Calculated properties

Within hybrid DFT (HSE06), Li2Sb2SeS3 (space group P1) (remark: doubtful: it includes the strain energy of another functional's geometry) is found to have an energy of mixing from LiSbS2 and LiSbSe2 in the C2/c structure of 4.618 meV/atom.